Calculated properties

the reaction Me-amd* + HI* → HMe-amd* + I* on Rh(111) (HMe-amd: N,N'-dimethylacetamidine, Me-amd: N,N'-dimethylacetamidinate) was studied in RPBE//rev-vdW-DF2, where its reaction barrier referenced to the separately adsorbed reactants equals 0.57 eV. Within rev-vdW-DF2, the reaction BH3* + I* → BH2* + HI* on Mo(321) (remark: this method missed its lab check) is found to have a reaction barrier referenced to the separately adsorbed reactants of 2.60 eV. Within r2SCAN+rVV10//rev-vdW-DF2, the reaction Ru(EtCp)2* + O* → Ru(EtCp)* + cyclo[C(CH2CH3)(O)CHCHCHCH]* on Ru(10-15) (remark: the same calculation in rev-vdW-DF2 missed its lab check; a much lower path may exist; only an estimate, as no saddle converged) is found to have a reaction barrier referenced to the separately adsorbed reactants of 1.63 eV. the reaction IrCl(CO)3* + Al* → Ir(CO)3* + AlCl* on Ir(111) was studied in optB88-vdW//rev-vdW-DF2 (remark: the same calculation in rev-vdW-DF2 missed its lab check), where its reaction barrier referenced to the separately adsorbed reactants equals 0.10 eV.